Computed values

compound; space group; method; result
Sr3In3Al2; No. 12; r²SCAN; "NN Al–Al separation 2.78 angstrom; nearest-neighbour In–Al distance 2.82 angstrom; nearest-neighbour Sr–Al distance 3.30 angstrom; nearest-neighbour Sr–In distance 3.42 angstrom"
ScHf2Rh5; Pbam; r²SCAN; "nearest-neighbour Sc–Rh distance 2.62 angstrom; nearest-neighbour Hf–Rh distance 2.67 angstrom"